Computed values

* bare α-Al2O3(1-102), etch step *AlCl2 + HCl(g) → *AlCl2-Cl + H (on 1 Cl) (HCl splitting its H-Cl bond; once the site has reacted with 2 HCl), 1.22 nm² cell: r²SCAN+rVV10 highest occupied level of the slab (before the step, relative to vacuum) -6.93 eV, lowest unoccupied level of the slab (before the step, relative to vacuum) -2.11 eV, change in the cell's outward dipole (at the transition state, from the surface before the step) -0.11 e Å
* H₂SO₄-induced splitting of the Si–N bond in a water-solvated silicon nitride cluster (Si(OH)₃-NH₂), 3 further explicit waters, etchant at 1 mol/L, its parts already together, associative path: ωB97M-V/SMD//B3LYP-D4 (remark: this method missed its lab check) Gibbs energy of the reactant complex relative to the separated reactants (25 °C) -23.5 kJ/mol
* β-gallia, Li replacing Ga adjacent to Sn replacing Ga (Li(Ga)–Sn(Ga)), charge 0, spin 1/2, on the Ga site with 6 O at a mean 2.00 Å and the Ga site with 6 O at a mean 2.00 Å, about C1 symmetry, nucleus: Ga with 4 O at 1.80 to 1.88 Å, 3.31 Å from the atom with the most spin: HSE06 quadrupole coupling eQVzz/h of ⁶⁹Ga 19.9 MHz, field-gradient asymmetry η 0.57, net spin on the atom (in its Voronoi cell) -0.002 electrons, net p spin on the atom (in its PAW sphere) -0.001 electrons
* bare Pt(111), ordered monolayer of C6H6O (R-OH → RO* + ½ H2, R = phenyl), 5 molecules per nm², 2 per cell: rev-vdW-DF2 (remark: this kind of calculation missed its lab check) monolayer thickness (from the uncoated surface's top atom to the molecules', not counting H) 5.2 Å
* clean Rh(111), Cl atom (in Cl2Si; bonded to Si) of reacted SiHCl3 (split into Cl2Si (on Rh), H (on Rh) and Cl (on Rh)), coverage 1.01 per nm²: RPBE ΔSCF on r²SCAN+rVV10 geometries (remark: not checked against measurements; other products may be lower) core-level Cl 2p3/2 binding-energy shift (relative to Cl bonded to Si in gaseous SiHCl3, after adding the adsorbate-free surface's work function) -2.60 eV
* α-cristobalite SiO2(101) with 4.9 single silanols per nm², band of the twist of CH2 bonded to two C (mixed with the bend of CH bonded to two C and Ir; wag of CH2 bonded to two C; 5 modes per cell) at the reacting site after the step O-H* + Ir(EtCp)(cod) → O-Ir(cod)* + EtCpH (cod = 1,5-cyclooctadiene), 1.6 nm² cell: PBEsol (remark: such values missed their lab check in r2SCAN+rVV10; another conformer than in r2SCAN+rVV10; the product may have lower forms) harmonic wavenumber (intensity-weighted mean) 1157 cm-1
* loss of one H atom from adsorbed CH₃CH₂I to the Ru(0001) surface, leaving CH₂CH₂I* and H*, at a chlorine precoverage of 5.9 atoms per nm², 1.02 nm² cell: rev-vdW-DF2 (remark: the barrier may be too high, as the path starts above the reactants' lowest state) C-H distance in the transition state (breaking bond) 1.59 Å, magnitude of the transition state's imaginary frequency (rigid slab) 897 cm-1, net Bader charge on the adsorbate in the transition state 0.06 e, zero-point correction to the forward barrier -0.16 eV
* a-InGaO (In:Ga = 1:5), In atom (neighbours O at 2.03, 2.13, 2.21, 2.24, 2.36 and 2.43 Å; nearest metal Ga at 3.07 Å), defect-free, quenched sample 8: HSE06 ΔSCF on r²SCAN geometries (remark: not checked against measurements; a learned potential made the glass) core-level In 3d binding-energy shift (relative to its element's mean in the defect-free film) 0.29 eV
* a-InGaO (In:Ga = 1:1), Ga atom (bonded to 5 O; 3.86 Å from the defect) at interstitial H (charge -1; as H on metal; nearest metals In at 1.8 Å, In at 2.1 Å, Ga at 2.7 Å, In at 3.2 Å and Ga at 3.4 Å): LAK on r²SCAN geometries (remark: such values missed their lab check; a learned potential made the glass; usually not the lowest form at this charge; includes a lasting rearrangement of the glass) quadrupole coupling C_Q of ⁷¹Ga 19.0 MHz
* transition state of the gas-phase ligand exchange Ti(CH3)Cl3 + Al(N(CH3)2)3 → Ti(N(CH3)2)Cl3 + Al(N(CH3)2)2(CH3), singlet path: ωB97X-D3(BJ) magnitude of the imaginary frequency 112 cm-1, Cl-Al distance (additional bond between the two reactants) 2.68 Å, Cl-Al Mayer bond order (additional bond between the two reactants) 0.30, total Hirshfeld charge on the first reactant's atoms -0.11 e
* Si(100)-(2×1) surface made up of H–Si–Si–NH₂ dimers with all NH₂ groups on one side of the row, band of the Si-N stretch of NH2 bonded to Si (4 modes per cell) at the reacting site before the step N-H* + MoO2Cl2 → N-MoO2Cl* + HCl, 1.2 nm² cell: rev-vdW-DF2 mean length of the stretching bonds 1.758 Å
* Si₂H₆* dissociation to 2 SiH₃* on the Si-terminated (112) surface of tetragonal MoSi₂ with 19.4 Mo adatoms per nm², 1.24 nm² cell: harmonic transition-state theory on r²SCAN+rVV10//rev-vdW-DF2 (remark: the same calculation in rev-vdW-DF2 missed its lab check on clean surfaces' barriers; the surface itself rearranges; the layer rearranges into a lower form than its reference; the path may rise further; only an estimate, as no saddle converged; further bonds break past the saddle) log10 of the reaction probability per collision from the gas (300 °C) 0.0